First-principles data

At the MACE-MPA-0 (machine-learned potential) level, Cu at the Mn position in Mn2Rh3Sb [P-3m1, trigonal] (substitution level 1/12) shows a substitution energy of 0.27 eV.
According to r2SCAN meta-GGA, Cu at the Pd position in Sc2Pd2Ge [C2/c, monoclinic] (substitution level 1/12) has a substitution energy of 1.01 eV.
According to r2SCAN meta-GGA, Sn at the Ga position in GaAl5 [P-6m2, hexagonal] (substitution level 1/4) has a substitution energy of 0.81 eV.
According to r2SCAN+rVV10, Li at the Zn position in La2Rh4ZnGa3 [P-4m2, tetragonal] (substitution level 1/4) has a substitution energy of 0.45 eV.